First-principles data

Calculations on a suspended (0001)-oriented film, 1.85 nm in thickness, of WC [#187] (13 atomic layers, W-terminated on both sides, T = 300 K, transport along [11-20]) with RPBE on rescaled r2SCAN geometries (remark: not checked against measurements) yield a ballistic conductance per width (Fermi level shifted by -0.2 eV) of 9.98 G₀/nm, a ballistic conductance per width (Fermi level shifted by -0.1 eV) of 9.11 G₀/nm, a ballistic conductance per width (Fermi level shifted by +0.1 eV) of 7.45 G₀/nm and a ballistic conductance per width (Fermi level shifted by +0.2 eV) of 6.82 G₀/nm.
With DFT (PBEsol), we obtain for a suspended (111)-oriented film, 0.2 nm in thickness, of Co [#225] (1 monolayer, 300 K, transport along [1-21]) (remark: not checked against measurements) a ballistic conductance per width (Fermi level shifted by -0.2 eV) of 7.42 G₀/nm, a ballistic conductance per width (Fermi level shifted by -0.1 eV) of 7.68 G₀/nm, a ballistic conductance per width (Fermi level shifted by +0.1 eV) of 8.03 G₀/nm and a ballistic conductance per width (Fermi level shifted by +0.2 eV) of 8.16 G₀/nm.
With RPBE on rescaled r2SCAN geometries, we obtain for a suspended (111)-oriented film, 2.97 nm in thickness, of CoSi2 [#225] (29 atomic layers, symmetric Si termination, as-cut d_12 = 1.53 Å to the subsurface Si layer, T = 300 K, I ∥ [1-21]) (remark: not checked against measurements) a ballistic conductance per width (Fermi level shifted by -0.2 eV) of 31.5 G₀/nm, a ballistic conductance per width (Fermi level shifted by -0.1 eV) of 29.2 G₀/nm, a ballistic conductance per width (Fermi level shifted by +0.1 eV) of 26.9 G₀/nm and a ballistic conductance per width (Fermi level shifted by +0.2 eV) of 25.0 G₀/nm.
Calculations on a suspended (110)-oriented film, 0.63 nm in thickness, of RhAl [#221] (3 layers of atoms, upper face decorated with ordered fluorine adatoms (8 nm⁻²), J ∥ [1-10], T = 300 K) with RPBE on rescaled r2SCAN geometries (remark: not checked against measurements) yield a ballistic conductance per width of 3.00 G₀/nm, a ballistic conductance per cross-sectional area of 0.363 ×10¹⁵ S/m², a ratio to the bulk's ballistic conductance per area of 0.865, a ratio to the bulk's conductivity (at the same constant relaxation time) of 0.641 and a ratio to the clean film's ballistic conductance (along the same crystal direction) of 0.548.
With RPBE on rescaled r2SCAN geometries, we obtain for a suspended (001)-oriented film, 1.17 nm in thickness, of MoSi2 [#139] (atomic layers: 9, termination: Si on Mo (both surfaces), as-cut outer layer spacing: 1.29 Å, adsorbate: O (ordered, top surface), coverage: 9.7 atoms/nm², temperature: 300 K, current direction: [010]) (remark: not checked against measurements; partly reconstructed from the ideal cut) a ballistic conductance per width of 3.71 G₀/nm, a ballistic conductance per cross-sectional area of 0.243 ×10¹⁵ S/m², a ratio to the bulk's ballistic conductance per area of 2.18, a ratio to the bulk's conductivity (at the same constant relaxation time) of 1.57 and a ratio to the clean film's ballistic conductance (along the same crystal direction) of 1.02.
Calculations on a free-standing 0.88 nm thick (111) film of Rh [Fm-3m] (4 atomic layers, 300 K, current along [10-1]) with PBEsol on rescaled r2SCAN geometries (remark: not checked against measurements) yield a ballistic conductance per width (Fermi level shifted by -0.2 eV) of 22.6 G₀/nm, a ballistic conductance per width (Fermi level shifted by -0.1 eV) of 22.1 G₀/nm, a ballistic conductance per width (Fermi level shifted by +0.1 eV) of 20.5 G₀/nm and a ballistic conductance per width (Fermi level shifted by +0.2 eV) of 20.3 G₀/nm.
With DFT (PBEsol), we obtain for a suspended (110)-oriented film, 1.11 nm in thickness, of Pt [#225] (thickness 8 ML, temperature 300 K, current direction [1-10]) (remark: not checked against measurements) a ballistic conductance per width of 26.3 G₀/nm, a ballistic conductance per cross-sectional area of 1.84 ×10¹⁵ S/m², a ratio to the bulk's ballistic conductance per area of 0.860 and a ratio to the bulk's conductivity (at the same constant relaxation time) of 0.691.
Calculations on a suspended (100)-oriented film, 0.8 nm in thickness, of Al [#225] (thickness 4 ML, temperature 300 K, current direction [001]) with PBEsol on rescaled r2SCAN geometries (remark: not checked against measurements) yield a ballistic conductance per width of 16.4 G₀/nm, a ballistic conductance per cross-sectional area of 1.58 ×10¹⁵ S/m², a ratio to the bulk's ballistic conductance per area of 1.02 and a ratio to the bulk's conductivity (at the same constant relaxation time) of 0.970.
Calculations on a suspended (110)-oriented film, 2.32 nm in thickness, of Ir [#225] (thickness 17 ML, temperature 300 K, current direction [1-10]) with RPBE on rescaled r2SCAN geometries (remark: not checked against measurements) yield a ballistic conductance per width (Fermi level shifted by -0.2 eV) of 42.8 G₀/nm, a ballistic conductance per width (Fermi level shifted by -0.1 eV) of 44.6 G₀/nm, a ballistic conductance per width (Fermi level shifted by +0.1 eV) of 47.3 G₀/nm and a ballistic conductance per width (Fermi level shifted by +0.2 eV) of 48.3 G₀/nm.
With PBEsol + non-self-consistent spin-orbit coupling on rescaled r2SCAN geometries, we obtain for a suspended (100)-oriented film, 0.43 nm in thickness, of Mo3Al [#223] (transport at 300 K along the in-plane <100> axis of higher resistivity, slab of 3 atomic layers ending in Al/Mo planes on both sides) (remark: not checked against measurements; functionals differ widely on its moments) a ballistic conductance per width (Fermi level shifted by -0.2 eV) of 5.68 G₀/nm, a ballistic conductance per width (Fermi level shifted by -0.1 eV) of 4.58 G₀/nm, a ballistic conductance per width (Fermi level shifted by +0.1 eV) of 4.91 G₀/nm and a ballistic conductance per width (Fermi level shifted by +0.2 eV) of 4.01 G₀/nm.
Calculations on a suspended (100)-oriented film, 0.72 nm in thickness, of Cu [#225] (thickness 4 ML, temperature 300 K, current direction [001]) with PBEsol on rescaled r2SCAN geometries (remark: not checked against measurements) yield a ballistic conductance per width of 10.4 G₀/nm, a ballistic conductance per cross-sectional area of 1.13 ×10¹⁵ S/m², a ratio to the bulk's ballistic conductance per area of 1.01 and a ratio to the bulk's conductivity (at the same constant relaxation time) of 0.932.
With RPBE on rescaled r2SCAN geometries, we obtain for a suspended (111)-oriented film, 0.78 nm in thickness, of RuAl [#221] (9 atomic layers, Al-terminated on both sides, ordered O adlayer of 6.5 atoms/nm² on the top surface, T = 300 K, transport along [10-1]) (remark: not checked against measurements) a ballistic conductance per width (Fermi level shifted by -0.2 eV) of 4.97 G₀/nm, a ballistic conductance per width (Fermi level shifted by -0.1 eV) of 4.08 G₀/nm, a ballistic conductance per width (Fermi level shifted by +0.1 eV) of 4.52 G₀/nm and a ballistic conductance per width (Fermi level shifted by +0.2 eV) of 5.10 G₀/nm.
Calculations on a suspended (111)-oriented film, 1.18 nm in thickness, of Mo [#229] (thickness 13 ML, temperature 300 K, current direction [1-21]) with RPBE on rescaled r2SCAN geometries (remark: not checked against measurements) yield a ballistic conductance per width (Fermi level shifted by -0.2 eV) of 9.65 G₀/nm, a ballistic conductance per width (Fermi level shifted by -0.1 eV) of 9.15 G₀/nm, a ballistic conductance per width (Fermi level shifted by +0.1 eV) of 7.04 G₀/nm and a ballistic conductance per width (Fermi level shifted by +0.2 eV) of 7.89 G₀/nm.
Calculations on a free-standing 1.2 nm thick (110) film of CoAl [Pm-3m] (6 atomic layers, 300 K, current along [1-10]) with RPBE on rescaled PBEsol geometries (remark: not checked against measurements) yield a ballistic conductance per width (Fermi level shifted by -0.2 eV) of 8.03 G₀/nm, a ballistic conductance per width (Fermi level shifted by -0.1 eV) of 7.67 G₀/nm, a ballistic conductance per width (Fermi level shifted by +0.1 eV) of 6.74 G₀/nm and a ballistic conductance per width (Fermi level shifted by +0.2 eV) of 8.53 G₀/nm.
Calculations on a suspended (112)-oriented film, 1.74 nm in thickness, of TaP [#109] (thickness: 16 atomic layers, surfaces: nonequivalent, top termination: Ta, temperature: 300 K, current direction: [11-1]) with PBEsol on rescaled r2SCAN geometries (remark: not checked against measurements; functionals differ widely on its moments) yield a ballistic conductance per width of 3.05 G₀/nm, a ballistic conductance per cross-sectional area of 0.137 ×10¹⁵ S/m², a ratio to the bulk's ballistic conductance per area of 4.36 and a ratio to the bulk's conductivity (at the same constant relaxation time) of 2.14.
Calculations on a suspended (010)-oriented film, 0.67 nm in thickness, of NiSi [#62] (4 layers of atoms, upper face decorated with ordered oxygen adatoms (3.5 nm⁻²), J ∥ [100], T = 300 K) with RPBE on rescaled r2SCAN geometries (remark: not checked against measurements) yield a ballistic conductance per width of 3.58 G₀/nm, a ballistic conductance per cross-sectional area of 0.409 ×10¹⁵ S/m², a ratio to the bulk's ballistic conductance per area of 0.642, a ratio to the bulk's conductivity (at the same constant relaxation time) of 0.314 and a ratio to the clean film's ballistic conductance (along the same crystal direction) of 0.627.
With PBEsol + non-self-consistent spin-orbit coupling on rescaled r2SCAN geometries, we obtain for a suspended (0001)-oriented film, 1.75 nm in thickness, of MoP [#187] (11 atomic layers, Mo-terminated on both sides, ordered F adlayer of 5.5 atoms/nm² on the top surface, T = 300 K, transport along [11-20]) (remark: not checked against measurements) a ballistic conductance per width of 12.6 G₀/nm, a ballistic conductance per cross-sectional area of 0.561 ×10¹⁵ S/m², a ratio to the bulk's ballistic conductance per area of 0.895, a ratio to the bulk's conductivity (at the same constant relaxation time) of 0.507 and a ratio to the clean film's ballistic conductance (along the same crystal direction) of 0.915.
With PBEsol + non-self-consistent spin-orbit coupling on rescaled r2SCAN geometries, we obtain for a free-standing 0.44 nm thick (110) film of Au [Fm-3m] (3 atomic layers, 300 K, current along [1-10]) (remark: not checked against measurements) a ballistic conductance per width (Fermi level shifted by -0.2 eV) of 5.56 G₀/nm, a ballistic conductance per width (Fermi level shifted by -0.1 eV) of 5.68 G₀/nm, a ballistic conductance per width (Fermi level shifted by +0.1 eV) of 5.86 G₀/nm and a ballistic conductance per width (Fermi level shifted by +0.2 eV) of 5.95 G₀/nm.
With RPBE on rescaled r2SCAN geometries, we obtain for a suspended (001)-oriented film, 0.79 nm in thickness, of Mo2N [#141] (12 atomic layers, 300 K, current along the less conductive in-plane <100> axis) (remark: not checked against measurements) a ballistic conductance per width of 4.02 G₀/nm, a ballistic conductance per cross-sectional area of 0.390 ×10¹⁵ S/m², a ratio to the bulk's ballistic conductance per area of 0.422 and a ratio to the bulk's conductivity (at the same constant relaxation time) of 0.303.
Calculations on a suspended (110)-oriented film, 0.61 nm in thickness, of NiAl [#221] (3 layers of atoms, upper face decorated with ordered hydrogen adatoms (8.6 nm⁻²), J ∥ [1-10], T = 300 K) with RPBE on rescaled r2SCAN geometries (remark: not checked against measurements) yield a ballistic conductance per width (Fermi level shifted by -0.2 eV) of 5.35 G₀/nm, a ballistic conductance per width (Fermi level shifted by -0.1 eV) of 5.96 G₀/nm, a ballistic conductance per width (Fermi level shifted by +0.1 eV) of 6.39 G₀/nm and a ballistic conductance per width (Fermi level shifted by +0.2 eV) of 5.94 G₀/nm.
Calculations on a suspended (100)-oriented film, 0.55 nm in thickness, of IrSi [#62] (6-atomic-layer slab, both surfaces Si-terminated, unrelaxed spacing of 1.00 Å to the subsurface Ir layer, T = 300 K, transport along [010]) with PBEsol + non-self-consistent spin-orbit coupling on rescaled r2SCAN geometries (remark: not checked against measurements) yield a ballistic conductance per width (Fermi level shifted by -0.2 eV) of 5.21 G₀/nm, a ballistic conductance per width (Fermi level shifted by -0.1 eV) of 4.41 G₀/nm, a ballistic conductance per width (Fermi level shifted by +0.1 eV) of 2.80 G₀/nm and a ballistic conductance per width (Fermi level shifted by +0.2 eV) of 3.05 G₀/nm.
With r2SCAN meta-GGA, we obtain for a suspended (110)-oriented film, 2.35 nm in thickness, of Nb [#229] (thickness 10 ML, temperature 300 K, current direction [1-1-1]) (remark: not checked against measurements) a ballistic conductance per width (Fermi level shifted by -0.2 eV) of 46.7 G₀/nm, a ballistic conductance per width (Fermi level shifted by -0.1 eV) of 45.8 G₀/nm, a ballistic conductance per width (Fermi level shifted by +0.1 eV) of 41.6 G₀/nm and a ballistic conductance per width (Fermi level shifted by +0.2 eV) of 38.7 G₀/nm.
With RPBE on rescaled r2SCAN geometries, we obtain for a suspended (111)-oriented film, 1.82 nm in thickness, of IrAl [#221] (21 atomic layers, Al-terminated on both sides, T = 300 K, transport along [1-21]) (remark: not checked against measurements) a ballistic conductance per width (Fermi level shifted by -0.2 eV) of 11.6 G₀/nm, a ballistic conductance per width (Fermi level shifted by -0.1 eV) of 9.84 G₀/nm, a ballistic conductance per width (Fermi level shifted by +0.1 eV) of 7.58 G₀/nm and a ballistic conductance per width (Fermi level shifted by +0.2 eV) of 6.72 G₀/nm.
Calculations on a suspended (11-20)-oriented film, 1.22 nm in thickness, of Ru [#194] (thickness 9 ML, temperature 300 K, current direction [0001]) with PBEsol on rescaled r2SCAN geometries (remark: not checked against measurements; functionals differ widely on its moments) yield a ballistic conductance per width (Fermi level shifted by -0.2 eV) of 18.9 G₀/nm, a ballistic conductance per width (Fermi level shifted by -0.1 eV) of 17.9 G₀/nm, a ballistic conductance per width (Fermi level shifted by +0.1 eV) of 18.9 G₀/nm and a ballistic conductance per width (Fermi level shifted by +0.2 eV) of 19.7 G₀/nm.
With PBEsol + non-self-consistent spin-orbit coupling on rescaled r2SCAN geometries, we obtain for a suspended (10-10)-oriented film, 0.51 nm in thickness, of TaN [#187] (thickness: 4 atomic layers, surfaces: nonequivalent, top termination: Ta, temperature: 300 K, current direction: [1-210]) (remark: not checked against measurements; a lower magnetic state may have been missed) a ballistic conductance per width of 5.34 G₀/nm, a ballistic conductance per cross-sectional area of 0.816 ×10¹⁵ S/m², a ratio to the bulk's ballistic conductance per area of 43.0 and a ratio to the bulk's conductivity (at the same constant relaxation time) of 50.4.
With PBEsol on rescaled r2SCAN geometries, we obtain for a suspended (111)-oriented film, 1.89 nm in thickness, of Al3Sc [#221] (8 layers of atoms, upper face decorated with ordered nitrogen adatoms (3.5 nm⁻²), J ∥ [10-1], T = 300 K) (remark: not checked against measurements) a ballistic conductance per width of 8.39 G₀/nm, a ballistic conductance per cross-sectional area of 0.345 ×10¹⁵ S/m², a ratio to the bulk's ballistic conductance per area of 0.599, a ratio to the bulk's conductivity (at the same constant relaxation time) of 0.323 and a ratio to the clean film's ballistic conductance (along the same crystal direction) of 0.914.
Calculations on a suspended (110)-oriented film, 1.24 nm in thickness, of CoSi [#198] (24 atomic layers thick, Si termination on both surfaces, each cut 0.58 Å above the underlying Co/Si plane, T = 300 K, I ∥ [001]) with r2SCAN meta-GGA (remark: not checked against measurements; magnetic here, unlike the bulk, perhaps spuriously; functionals differ widely on its moments) yield a ballistic conductance per width (Fermi level shifted by -0.2 eV) of 3.47 G₀/nm, a ballistic conductance per width (Fermi level shifted by -0.1 eV) of 3.01 G₀/nm, a ballistic conductance per width (Fermi level shifted by +0.1 eV) of 2.47 G₀/nm and a ballistic conductance per width (Fermi level shifted by +0.2 eV) of 3.82 G₀/nm.
Calculations on a suspended (100)-oriented film, 0.67 nm in thickness, of NbP [#109] (thickness 4 ML, temperature 300 K, current direction [001]) with PBEsol + non-self-consistent spin-orbit coupling on rescaled r2SCAN geometries (remark: not checked against measurements) yield a ballistic conductance per width of 2.30 G₀/nm, a ballistic conductance per cross-sectional area of 0.268 ×10¹⁵ S/m², a ratio to the bulk's ballistic conductance per area of 10.7 and a ratio to the bulk's conductivity (at the same constant relaxation time) of 9.45.
Calculations on a suspended (0001)-oriented film, 0.84 nm in thickness, of VSi2 [#180] (thickness 4 ML, temperature 300 K, current direction [11-20]) with r2SCAN meta-GGA (remark: not checked against measurements; magnetic here, unlike the bulk, perhaps spuriously) yield a ballistic conductance per width of 3.18 G₀/nm, a ballistic conductance per cross-sectional area of 0.293 ×10¹⁵ S/m², a ratio to the bulk's ballistic conductance per area of 0.717, a ratio to the bulk's conductivity (at the same constant relaxation time) of 1.03 and a share of the ballistic conductance in the majority spin channel of 38 %.
With PBEsol on rescaled r2SCAN geometries, we obtain for a suspended (100)-oriented film, 1.9 nm in thickness, of RuSi [#221] (13 atomic layers, Si-terminated on both sides, T = 300 K, transport along [010]) (remark: not checked against measurements) a ballistic conductance per width (Fermi level shifted by -0.2 eV) of 14.4 G₀/nm, a ballistic conductance per width (Fermi level shifted by -0.1 eV) of 16.1 G₀/nm, a ballistic conductance per width (Fermi level shifted by +0.1 eV) of 14.7 G₀/nm and a ballistic conductance per width (Fermi level shifted by +0.2 eV) of 12.7 G₀/nm.
Calculations on a suspended (110)-oriented film, 1.4 nm in thickness, of Ta [#229] (thickness 6 ML, temperature 300 K, current direction [1-1-1]) with RPBE on rescaled r2SCAN geometries (remark: not checked against measurements) yield a ballistic conductance per width of 23.9 G₀/nm, a ballistic conductance per cross-sectional area of 1.31 ×10¹⁵ S/m², a ratio to the bulk's ballistic conductance per area of 0.772 and a ratio to the bulk's conductivity (at the same constant relaxation time) of 0.605.
Calculations on a suspended (010)-oriented film, 0.62 nm in thickness, of TiSi2 [#70] (j ∥ [10-1], 300 K, a < b < c setting, 9 layers of atoms, top and bottom cleaved 0.72 Å beyond the next Ti layer to expose Si, top covered with an ordered array of 4.9 Cl adatoms per nm²) with RPBE on rescaled r2SCAN geometries (remark: not checked against measurements) yield a ballistic conductance per width of 2.53 G₀/nm, a ballistic conductance per cross-sectional area of 0.315 ×10¹⁵ S/m², a ratio to the bulk's ballistic conductance per area of 0.547, a ratio to the bulk's conductivity (at the same constant relaxation time) of 0.271 and a ratio to the clean film's ballistic conductance (along the same crystal direction) of 0.696.